Computed values

crystal; case; theory; remark; Arrhenius activation energy referenced to the adsorbed state at 250 °C [eV]; log10(k/s⁻¹) from the adsorbed state at 250 °C; log k_b (base 10, backward reaction, s⁻¹) at 250 °C; E_a,des of the gaseous product at 250 °C (Arrhenius) [eV]; log10 of the rate coefficient for desorption of the gaseous product in s⁻¹ at 250 °C; log10 of the reactive uptake coefficient at 250 °C
amorphous SiO2 with 4.1 OH per nm²; "reaction O-H* + Ru(EtCp)2 → O-Ru(EtCp)* + EtCpH (Ru(EtCp)2 = bis(ethylcyclopentadienyl)ruthenium) at a full inhibitor layer of 2,2,6,6-tetramethyl-3,5-heptanedione (enol) (bound by Hthd + OH* → C11H19O2* + H2O; 1.4 per nm²), 1.45 nm² cell, gas at 10 Pa"; transition-state theory on rev-vdW-DF2//r2SCAN+rVV10; "not checked against measurements; one patch of a glass that a learned potential made; the reference layer relaxed to a lower form; the slab has a lower form; with estimated vibrations"; 3.16; -19.4; 6.7; 1.17; 6.5; -31.8